formula  space group  method  elastic stiffness C11 [GPa]  elastic stiffness C12 [GPa]  elastic stiffness C13 [GPa]  elastic stiffness C33 [GPa]  elastic stiffness C44 [GPa]  elastic stiffness C15 [GPa]
ScCrTeO6  P-31c  r²SCAN+U  346  140  116  221  104  7.0